Simulation summary

PBE+D3(BJ) run on monoclinic Mn₅SbO₁₂ (C2/m), +3.6% biaxial strain parallel to (001) (remark: doubtful) finished: ΔE vs. the undeformed cell = 31.42 meV per atom
GGA-PBE run on tetragonal ZrTiO₄ (I-4m2), -3% biaxial strain parallel to (001) finished: lowest zone-center optical phonon frequency (negative if imaginary) = 37.77 cm-1